Computed values

## wurtzite CdS, H substituting for S, each chemical potential set to the energy per atom of the pure element
rev-vdW-DF2 with HSE06 band edges results
remark: not checked against measurements
formation energy with the Fermi level at midgap: 2.23 eV
favoured charge state with the Fermi energy at the middle of the band gap: 1 e

## 3R-MoS2 (R3m), C on Mo's site, with the pure elements as reservoirs
rev-vdW-DF2 with HSE06 band edges results
remark: not checked against measurements
formation energy with the Fermi level at midgap: 7.38 eV
favoured charge state with the Fermi energy at the middle of the band gap: -1 e

## beta-SiC, Ir substituting for C, each chemical potential set to the energy per atom of the pure element
DFT-HSE06 results
remark: a hybrid suits this metal reservoir poorly; not checked against measurements
formation energy with the Fermi level at midgap: 3.24 eV
favoured charge state with the Fermi energy at the middle of the band gap: 1 e
charge-state +1 formation energy (EF at the VB maximum): 2.13 eV

## ferroelectric LiTaO3 (R3c, no. 161), F substituting for O, each chemical potential set to the energy per atom of the pure element
DFT-HSE06 results
remark: not checked against measurements
formation energy with the Fermi level at midgap: -1.52 eV
favoured charge state with the Fermi energy at the middle of the band gap: 1 e
charge-state +1 formation energy (EF at the VB maximum): -4.26 eV
charge-state 0 formation energy (EF at the VB maximum): 0.93 eV